First-principles data

crystal & system & theory & remark & energy of mixing from GeSe and GeTe as such sheets [meV/atom] \\
\hline
Ge2TeSe & sheet & r²SCAN & doubtful: it includes the strain energy of another functional's geometry & 9.138 \\